First-principles data

According to PBE, AlB2-type yttrium diboride (space group P6/mmm, No. 191) has a shear modulus of 152.7 GPa and a Young's modulus of 350 GPa.
According to r2SCAN, Li4NiTeO6 (space group C2/m, No. 12) has a volume of 8.9 Å³/atom.
At the r2SCAN level, ThAgSi (thorium silver silicide) (space group P63/mmc, No. 194) (remark: the magnetic order is undecided) shows a net moment of 0.11 μB/atom.
At the r2SCAN level, Be2B2PN5 (space group C2, No. 5) shows a volume of 7.0 Å³/atom.
According to r2SCAN+U, CaMnTc2O6 (calcium manganese technetium oxide) (space group Pmc21, No. 26) has a density of 5.75 g/cm³ and an energy above competing phases of 12 meV/atom.
According to r2SCAN, Y4MnFe3O12 (yttrium manganese iron oxide) (space group P21/c, No. 14) has a net moment of 0.00 μB/atom.
At the r2SCAN level, RbLi2YF6 (rubidium lithium yttrium fluoride) (space group Pmc21, No. 26) shows a shear modulus of 24 GPa and a Young's modulus of 47 GPa.
At the r2SCAN level, HfZrP (space group P63mc) shows a density of 8.04 g/cm³, an energy above competing phases of 299 meV/atom, a cohesive energy of 6.00 eV/atom and a states at Fermi level of 0.93 per eV per atom.
At the PBE level, RbAgTe (rubidium silver telluride) (space group P4/nmm, No. 129) shows a density of 5.25 g/cm³, an energy above competing phases of 10 meV/atom and a cohesive energy of 2.51 eV/atom.
At the r2SCAN level, KVF3 (potassium vanadium trifluoride) (space group P63/mmc, No. 194) shows a largest atomic moment of 2.23 μB and a magnetisation of 0.44 T.
At the r2SCAN+U level, CrV5O6 (chromium vanadium oxide) (space group P-1, No. 2) shows a density of 5.46 g/cm³ and an energy above competing phases of 51 meV/atom.
According to r2SCAN, FeB-type manganese monoboride (space group Pnma, No. 62) has a largest atomic moment of 2.15 μB, a magnetisation of 1.46 T, a size of the spin polarisation at Fermi level of 28 % and a lead of parallel spins over the best other order of 113.9 meV per magnetic atom. Measurements on it find a saturation moment per atom of 0.915 μB (FeB type).
At the HSE06 level, Ca2TiGeO6 (space group P21/c) shows a net moment of 0.00 μB/atom.
At the PBEsol+DMFT at 600 K with a fixed double counting, paramagnetic level, TiCoP (titanium cobalt phosphide) (space group Pnma, No. 62) (double counting: fixed, kelvin: 600) shows a paramagnet's gap by DMFT of 0.0 eV, a mass enhancement by DMFT of 1.3, an electronic heat capacity coefficient γ by DMFT, per formula unit of 1.5 mJ/(mol K²), a paramagnet's largest lasting local moment along one axis by DMFT of 0.1 μB and a largest instantaneous local moment along one axis by DMFT of 1.62 μB.
According to r2SCAN, KReBr4Cl2 (space group C2/c) has a net moment of 0.25 μB/atom.
According to r2SCAN, Mg3OsH6 (magnesium osmium hydride) (space group Cmc21, No. 36) has a volume of 10.4 Å³/atom.